First-principles data

RbGe3As3 (space group Pnma); r²SCAN+rVV10; shear modulus of elasticity: 19 GPa; E-modulus: 45 GPa